Computed values

* B2 Hf1 (No. 191), Zr at the Hf position (Zr_Hf), chemical potentials bounded by the elemental phases or spontaneous vacancy formation, competing compounds not considered: RPBE on r2SCAN geometries (remark: not checked against measurements; may not be converged with the cell's size) solution energy (Hf-rich, Zr from bulk Zr) -0.06 eV, solution energy (B-rich, Zr from bulk Zr) -2.99 eV
* monoclinic HfO2 (P21/c), C on O's site next to W on Hf's site, charge -2, spin 1, on the O site with 4 Hf at a mean 2.20 Å, about C1 symmetry, nucleus: Hf with 7 O at 2.03 to 2.27 Å, 3.92 Å from the atom with the most spin: PBEsol on HSE06 geometries net spin on the atom (in its Voronoi cell) 0.013 electrons
* fluorinated monoclinic ZrO2(-111), with 18.0 F per nm², top Zr atom (originally bonded to 6 F; already out on the surface, 6.4 Å from its lattice site) carrying 2 SCH3 (the surface has 2 F fewer), in a rebuilt form of the surface, 1.33 nm² cell: r2SCAN+rVV10 (remark: a state may be metastable; includes a rearrangement of the surface; the surface has many rebuilt forms, and lower ones may exist; the surface is metastable, as it has a lower form) Bader charge of the Zr atom 2.64 e, total Bader charge of the ligands -0.89 e, outward displacement of the Zr atom -0.18 Å, length of the Zr atom's shortest bond to the surface 2.17 Å, number of the Zr atom's remaining bonds to the surface 2
* hydroxylated hexagonal La2O3(0001), with 10.0 OH per nm², band of the antisymmetric Hf-O stretch of O bonded to Hf and three La (mixed with the antisymmetric La-O stretch of O bonded to Hf and three La; one mode per cell) at the reacting site after the step O-H* + O-HfCl3* → (O)2HfCl2* + HCl (earlier: HfCl4 binds at O-H and loses Cl as HCl), 1.2 nm² cell: r2SCAN+rVV10 (remark: not checked against measurements; one of several forms of this termination; the product may have lower forms; less sure, as it couples to atoms that were held) infrared intensity (per cell, field normal to the surface) 0.3 km/mol
* Al1 N1, complex of Sc at the Al position and B at the Al position (Sc_Al–B_Al), charge +1, spin 1/2, about Cs symmetry, nucleus: Al with 4 N at 1.86 to 1.89 Å, 1.89 Å from the atom with the most spin, mean of 2 alike: HSE06 (remark: the isotropic part lacks core polarization) isotropic ²⁷Al hyperfine coupling a -26.8 MHz, axial ²⁷Al hyperfine coupling b (A∥ = a + 2b) 1.36 MHz
* Si-Si bond cleavage by aqueous OH⁻ in the Si(OSiH3)(SiH3)2-SiH3 cluster model of silicon beneath its native oxide, with 3 extra explicit water molecules and 1 M etchant, via an associative route: ωB97M-V/SMD//B3LYP-D4 (remark: this method missed its lab check) Gibbs energy of the first transition state relative to the separated reactants (Si-O forms and H transfer, 25 °C) 30.5 kJ/mol, Gibbs energy of the second transition state relative to the separated reactants (Si-Si breaks, 25 °C) 19.8 kJ/mol
* beta-Ga2O3 (No. 12), complex of the O vacancy and C at the O position (V_O–C_O), O sites: CN = 4 to Ga, d_avg = 2.01 Å, and CN = 3 to Ga, d_avg = 1.87 Å, M = 1 μB (q = -1), 0 μB (q = -2), metastable at q = -1: DD-r2SCAN (remark: one charge is never the lowest (negative U); the host also self-traps holes; such values missed their lab check) vertical emission energy if radiative (hole capture at charge -2) 2.75 eV, vertical photoionization energy (hole release from charge -1) 5.26 eV
* monoclinic ZrO2 (No. 14), complex of Mg at the Zr position and F at the O position (Mg_Zr–F_O), charge -1, on the O site with 3 Zr at 2.05 to 2.16 Å, atom: O with 2 Zr at 1.98 to 2.10 Å and 1 Mg at 2.02 Å, 2.0 Å from the defect: r2SCAN Bader charge of O (ground state) -1.32 e, change in the Bader charge of O (from the perfect crystal) -0.02 e
* AlH(N(CH3)2)* decomposition to AlH* and N(CH3)2* on the aluminum-terminated (100) surface of NiAl: r2SCAN+rVV10//rev-vdW-DF2 (remark: this method puts whole depositions too far uphill) reaction energy (each species adsorbed separately) -0.20 eV
* amorphous Ta2O5 surface with OH at an areal density of 4.7 nm⁻², N atom (bonded to 2 C, and to Ta of the surface) of intact adsorbed pyridine, θ = 0.79 nm⁻²: HSE06 ΔSCF on r2SCAN+rVV10 geometries (remark: its lab check passed, but had no case like this; one small patch, and a learned potential made the glass; the surface is metastable, as it has a lower form) core-level N 1s binding energy (from the vacuum level of the adsorbate-free surface, calibrated to one measured line) 404.47 eV
* the reaction Ti(CH3)2* + H* → Ti(CH3)* + CH4* on Si/Ti-terminated Ti5Si3(0001): harmonic transition-state theory on RPBE//rev-vdW-DF2 (remark: the program warned about an electronic state; only an estimate, as no saddle converged) log10 of the forward rate constant in s⁻¹ (200 °C, per site at unit coverages) -6.6, log10 of the forward rate constant in s⁻¹ (300 °C, per site at unit coverages) -3.0, log10 of the forward rate constant in s⁻¹ (400 °C, per site at unit coverages) -0.6, log10 of the backward rate constant in s⁻¹ (300 °C, per site at unit coverages) 5.2
* otherwise adsorbate-free GaN(10-10) surface, reaction In(CH3)2* + H* → InCH3* + CH4(g) (elimination from an adsorbed fragment; the group's CH3 leaves with the other site's H) at two bonded surface atoms (Ga-H and N-In(CH3)2), 1.32 nm² surface cell: transition-state theory on rev-vdW-DF2//r2SCAN+rVV10 (remark: not checked against measurements; the surface rearranged as it relaxed) log10 of the rate constant of crossing the barrier in s⁻¹ (700 °C) 2.5, log10 of the rate constant of crossing the barrier in s⁻¹ (900 °C) 4.4, log10 of the rate constant of crossing the barrier in s⁻¹ (1100 °C) 5.8